CsSnH (space group P21/m) / r2SCAN0 / computed energy band gap 1.74 eV
Rh2RuAl4 (space group R3m), +2% biaxial strain in the (0001) plane, other dimensions held / HSE / computed energy band gap 0.00 eV
monoclinic Au8 In1 Sn2 (space group C2/m, #12), -2.25% biaxial strain in the (001) plane, other dimensions held / HISS / computed energy band gap 0.00 eV
monoclinic Au2 Ga2 Pd3 (space group C2/m, #12) / GGA-PBEsol / computed energy band gap 0.00 eV